First-principles data

Compound, Space group, Theory, Result
Nb3V2Mo3, "Immm, orthorhombic", DFT-r2SCAN, bulk resistivity times mean free path along the axis where the product is largest 14.6 ×10⁻¹⁶ Ω m²
RbIrTeO6, P312, DFT-r2SCAN, E_f -1.2 eV atom⁻¹